compound  space group  method  result
As12BaRh4  Im-3  DFT (r2SCAN)  interband ε2 (3 eV) 28; interband ε2 (5 eV) 11
La6RuBi2  P-62m  r²SCAN+rVV10  volume 31.8 Å³ per atom
BaCuMgTe3  Cmcm  r²SCAN+rVV10  plasma frequency 2.07 eV; rms Fermi velocity 3.07 ×10⁵ m/s; resistivity times mean free path 36.7 ×10⁻¹⁶ Ω m²; lowest plasma frequency 1.51 eV; highest plasma frequency 2.59 eV; resistivity times mean free path along best axis 23.2 ×10⁻¹⁶ Ω m²
Ca3Ce2N6Th  C2/m  DFT (r2SCAN)  volume 16.1 Å³ per atom
NaBaIF2  P4mm  r²SCAN shifted to the HSE06 gap+SOC  refractive index at 589 nm (across c) 1.70; refractive index at 589 nm (along c) 1.66
In3Pd4Sr2Zn  P-4m2  DFT (r2SCAN)  mean Bader basin volume (Sr) 19.8 Å³; mean Bader basin volume (Pd) 25.4 Å³; mean Bader basin volume (Zn) 18.3 Å³; mean Bader basin volume (In) 22.5 Å³
CaNiSr3  P21/m  DFT (r2SCAN)  states at the Fermi level per eV per atom of its element (Sr 4d) 0.60; states at the Fermi level per eV per atom of its element (Ca 3d) 0.46; states at the Fermi level per eV per atom of its element (Ni 3d) 0.52
Ga4Rh5Sr2  Fmmm  DFT (r2SCAN)  interband ε2 (3 eV) 8.6; interband ε2 (5 eV) 4.9